Calculated properties

| compound | space group | theory | transition temperature Tc calculated with μ* set to 0.10 [K] | transition temperature Tc calculated with μ* set to 0.16 [K] |
|---|---|---|---|---|
| hexagonal CaZnSn | P6_3mc, no. 186 | PBEsol+SOC | 0.00 | 0.00 |